Crystal & Symmetry & Theory & Result \\
\hline
AgCuCdSiSe4 & I-4, No. 82 & DFT (r2SCAN) & hole effective mass (harmonic mean over directions) 0.297 m0 \\
Na2LiAc3Sb3H3 & R32, No. 155 & DFT (r2SCAN) & hole effective mass (harmonic mean over directions) 0.843 m0; modulus of rigidity (Hill average) 31.85 GPa; VRH Young's modulus 79.14 GPa; maximum zone-centre phonon frequency ω_max of the modelled cell 885.0 1/cm; ΔE_mix vs. P3m1 LiAcSbH and P3m1 NaAcSbH 1.829 meV per atom; polycrystalline Poisson's ratio ν (Hill average) 0.242 \\
AlB4N5 & I-4m2, No. 119 & r²SCAN+D3(BJ)-ATM & calculated lowest direct bandgap 4.287 eV \\
LaTi3 & P-6m2, No. 187 & SevenNet-l3i5 (machine-learned potential) & modulus of rigidity (Hill average) 7.91 GPa; VRH Young's modulus 23.02 GPa; second-order elastic constant C11 106.7 GPa; second-order elastic constant C12 102.4 GPa; second-order elastic constant C13 59.83 GPa; second-order elastic constant C33 128.4 GPa \\